{"compound": "gas-phase dissociative ionization e⁻ + W(O)Et4 → W(O)Et3⁺ + C2H5 + 2 e⁻", "method": "ωB97M-V//ωB97X-D3(BJ)", "remark": "not checked against measurements", "reaction threshold energy from thermochemistry at 0 K [eV]": 8.05}
{"compound": "gas-phase dissociative ionization e⁻ + Ta(NMe2)2 → Ta(NMe2) + NMe2⁺ (rearranged) + 2 e⁻", "method": "PBE0-D3(BJ)//ωB97X-D3(BJ)", "remark": "not checked against measurements", "reaction threshold energy from thermochemistry at 0 K [eV]": 9.72}
{"compound": "gas-phase dissociative ionization e⁻ + Mo(CO)5(thf) → Mo(CO)5 + THF⁺ + 2 e⁻", "system": "thf: tetrahydrofuran", "method": "PBE0-D3(BJ)//ωB97X-D3(BJ)", "remark": "not checked against measurements", "reaction threshold energy from thermochemistry at 0 K [eV]": 10.13}
{"compound": "the gas-phase ion-pair formation e⁻ + TeH(NMe2) → TeH⁻ + NMe2⁺ (rearranged) + e⁻", "method": "r2SCAN-D4//ωB97X-D3(BJ)", "remark": "not checked against measurements", "reaction threshold energy from thermochemistry at 0 K [eV]": 5.44}
{"compound": "gas-phase dissociative electron attachment e⁻ + La(NMe2)2(OH) → La(NMe2)2⁻ + OH", "method": "PBE0-D3(BJ)//ωB97X-D3(BJ)", "remark": "not checked against measurements", "reaction threshold energy from thermochemistry at 0 K [eV]": 4.47}
{"compound": "gas-phase dissociative electron attachment e⁻ + Co(EtCp)(OH) → Co(EtCp)⁻ + OH", "method": "r2SCAN-D4//ωB97X-D3(BJ)", "remark": "not checked against measurements", "reaction threshold energy from thermochemistry at 0 K [eV]": 3.29}
{"compound": "gas-phase dissociative ionization e⁻ + PH2(hmds) → PH2⁺ + hmds + 2 e⁻", "system": "hmds: bis(trimethylsilyl)amido", "method": "PBE0-D3(BJ)//ωB97X-D3(BJ)", "remark": "not checked against measurements", "reaction threshold energy from thermochemistry at 0 K [eV]": 13.28}
{"compound": "gas-phase dissociative ionization e⁻ + BCl2(hmds) → BCl(hmds) + Cl⁺ + 2 e⁻", "system": "hmds: bis(trimethylsilyl)amido", "method": "B2GP-PLYP-D3(BJ)//ωB97X-D3(BJ)", "remark": "not checked against measurements", "reaction threshold energy from thermochemistry at 0 K [eV]": 17.77}
{"compound": "electron-impact ion-pair formation from gas-phase Fe(CO)(NO)2 producing Fe(NO)2⁻ and CO⁺", "method": "PBE0-D3(BJ)//ωB97X-D3(BJ)", "remark": "not checked against measurements", "reaction threshold energy from thermochemistry at 0 K [eV]": 13.53}
{"compound": "the gas-phase ion-pair formation e⁻ + As(NH2)(NHtBu)2 → As(NHtBu)2⁺ + NH2⁻ + e⁻", "method": "r2SCAN-D4//ωB97X-D3(BJ)", "remark": "not checked against measurements", "reaction threshold energy from thermochemistry at 0 K [eV]": 7.73}
{"compound": "the gas-phase dissociative electron attachment e⁻ + CoEt(CO)4 → Co(CO)4 + C2H5⁻", "method": "PBE0-D3(BJ)//ωB97X-D3(BJ)", "remark": "not checked against measurements; the double hybrid and the other functionals disagree", "reaction threshold energy from thermochemistry at 0 K [eV]": 1.79}
{"compound": "gas-phase ion-pair formation e⁻ + La(SMe)3 → La(SMe)2⁺ + SMe⁻ + e⁻", "method": "CCSD(T)//ωB97X-D3(BJ)", "remark": "not checked against measurements", "reaction threshold energy from thermochemistry at 0 K [eV]": 7.30}
{"compound": "gas-phase dissociative electron attachment e⁻ + Mg(EtCp)F → Mg(EtCp) + F⁻", "method": "CCSD(T)//ωB97X-D3(BJ)", "remark": "not checked against measurements", "reaction threshold energy from thermochemistry at 0 K [eV]": 2.79}
{"compound": "gas-phase dissociative ionization e⁻ + RhCp(vtms) → Rh(vtms)⁺ (rearranged) + Cp + 2 e⁻", "system": "vtms: vinyltrimethylsilane", "method": "B2GP-PLYP-D3(BJ)//ωB97X-D3(BJ)", "remark": "not checked against measurements", "reaction threshold energy from thermochemistry at 0 K [eV]": 9.92}
{"compound": "dissociative electron attachment to gas-phase SF5Br yielding SF4Br⁻ + F", "method": "CCSD(T)//ωB97X-D3(BJ)", "remark": "not checked against measurements", "reaction threshold energy from thermochemistry at 0 K [eV]": -0.49}
{"compound": "gas-phase ion-pair formation e⁻ + BMe2(SiMe3) → BMe2⁺ + SiMe3⁻ + e⁻", "method": "ωB97M-V//ωB97X-D3(BJ)", "remark": "not checked against measurements", "reaction threshold energy from thermochemistry at 0 K [eV]": 8.66}
{"compound": "gas-phase dissociative ionization e⁻ + MgCp(NEt2) → Mg(NEt2) + Cp⁺ + 2 e⁻", "method": "ωB97M-V//ωB97X-D3(BJ)", "remark": "not checked against measurements", "reaction threshold energy from thermochemistry at 0 K [eV]": 12.03}
{"compound": "gas-phase dissociative ionization e⁻ + AuMe3(PMe3) → AuMe3⁺ + PMe3 + 2 e⁻", "method": "CCSD(T)//ωB97X-D3(BJ)", "remark": "not checked against measurements", "reaction threshold energy from thermochemistry at 0 K [eV]": 9.99}
{"compound": "gas-phase dissociative ionization TiCl4(py) + e⁻ → TiCl3(py) + Cl⁺ + 2 e⁻", "system": "py: pyridine", "method": "r2SCAN-D4//ωB97X-D3(BJ)", "remark": "not checked against measurements", "reaction threshold energy from thermochemistry at 0 K [eV]": 16.47}
{"compound": "ion-pair production in the gas phase (e + PtBr2(CO)2 → PtBr(CO)2⁺ + Br⁻ + e)", "method": "CCSD(T)//ωB97X-D3(BJ)", "remark": "not checked against measurements", "reaction threshold energy from thermochemistry at 0 K [eV]": 7.90}
{"compound": "gas-phase ion-pair formation e⁻ + SbMe2(NiPr2) → SbMe2⁻ + NiPr2⁺ (rearranged) + e⁻", "method": "r2SCAN-D4//ωB97X-D3(BJ)", "remark": "not checked against measurements", "reaction threshold energy from thermochemistry at 0 K [eV]": 5.89}
{"compound": "gas-phase dissociative ionization e⁻ + InMe2(iBu) → InMe(iBu)⁺ + CH3 + 2 e⁻", "method": "CCSD(T)//ωB97X-D3(BJ)", "remark": "not checked against measurements", "reaction threshold energy from thermochemistry at 0 K [eV]": 8.30}
{"compound": "gas-phase dissociative ionization e⁻ + Te(tBu)Cl → TeCl⁺ + tBu + 2 e⁻", "method": "B2GP-PLYP-D3(BJ)//ωB97X-D3(BJ)", "remark": "not checked against measurements", "reaction threshold energy from thermochemistry at 0 K [eV]": 10.91}
{"compound": "the gas-phase dissociative ionization e⁻ + NbCl5(NHMe2) → NbCl4(NHMe2) + Cl⁺ + 2 e⁻", "method": "r2SCAN-D4//ωB97X-D3(BJ)", "remark": "not checked against measurements", "reaction threshold energy from thermochemistry at 0 K [eV]": 16.16}